DFT results

| Formula | Method | Flatness of the Wulff polyhedron | Fraction of the Wulff shape covered by the predominant {hkl} family [%] | Area-weighted mean surface energy from the Wulff construction [J/m²] | Nanoparticle formation energy (size 5 nm) [eV atom⁻¹] |
|---|---|---|---|---|---|
| wurtz-stannite Cu₂CdSiSe₄ | r²SCAN+rVV10 | 1.45 | 42 | 0.447 | -0.372 |